First-principles data

With DFT (r2SCAN), we obtain for ruthenium-99 Mössbauer spectra of tetragonal Sc₂RuInC (space group P4/mmm) a Ru isomer shift δ (vs. Ru metal) of -0.17 mm/s, a quadrupole coupling eQV_zz at the Ru site of -1.42 mm/s, an electric field gradient Vzz at Ru of -18.3 ×10²¹ V/m² and an EFG asymmetry parameter η at the Ru site of 0.00.
With DFT (r2SCAN), we obtain for ruthenium-99 Mössbauer spectra of orthorhombic Ba₃CoRu₂O₉ (space group Cmcm) a Ru isomer shift δ (vs. Ru metal) of -0.01 mm/s, a quadrupole coupling eQV_zz at the Ru site of 0.10 mm/s, an electric field gradient Vzz at Ru of 1.25 ×10²¹ V/m² and an EFG asymmetry parameter η at the Ru site of 0.64.
Calculations on ruthenium-99 Mössbauer spectra of monoclinic PdRuO₄ (space group P2₁/c) with DFT (r2SCAN) yield a Ru isomer shift δ (vs. Ru metal) of -0.15 mm/s, a quadrupole coupling eQV_zz at the Ru site of 0.94 mm/s, an electric field gradient Vzz at Ru of 12.2 ×10²¹ V/m² and an EFG asymmetry parameter η at the Ru site of 0.78.
With DFT (r2SCAN), we obtain for ruthenium-99 Mössbauer spectra of hexagonal VRuRh (space group P6₃/mmc) a Ru isomer shift δ (vs. Ru metal) of -0.05 mm/s, a quadrupole coupling eQV_zz at the Ru site of 0.08 mm/s, an electric field gradient Vzz at Ru of 1.03 ×10²¹ V/m² and an EFG asymmetry parameter η at the Ru site of 0.00.
With DFT (r2SCAN), we obtain for ruthenium-99 Mössbauer spectra of orthorhombic La₅RuZn₂ (space group Pbam) a Ru isomer shift δ (vs. Ru metal) of 0.24 mm/s, a quadrupole coupling eQV_zz at the Ru site of 1.26 mm/s, an electric field gradient Vzz at Ru of 16.2 ×10²¹ V/m² and an EFG asymmetry parameter η at the Ru site of 0.53.
With DFT (r2SCAN), we obtain for ruthenium-99 Mössbauer spectra of orthorhombic Ce₂Ru₂Sn (space group Cmmm) a Ru isomer shift δ (vs. Ru metal) of -0.05 mm/s, a quadrupole coupling eQV_zz at the Ru site of -1.36 mm/s, an electric field gradient Vzz at Ru of -17.6 ×10²¹ V/m² and an EFG asymmetry parameter η at the Ru site of 0.28.
Calculations on ruthenium-99 Mössbauer spectra of monoclinic LiAc₂RuO₆ (space group P2₁/c) with DFT (r2SCAN) yield a Ru isomer shift δ (vs. Ru metal) of 0.11 mm/s.
With DFT (r2SCAN), we obtain for ruthenium-99 Mössbauer spectra of tetragonal La₂RuIr₃As₄ (space group P4̄m2) a Ru isomer shift δ (vs. Ru metal) of -0.66 mm/s, a quadrupole coupling eQV_zz at the Ru site of -0.49 mm/s, an electric field gradient Vzz at Ru of -6.37 ×10²¹ V/m² and an EFG asymmetry parameter η at the Ru site of 0.00.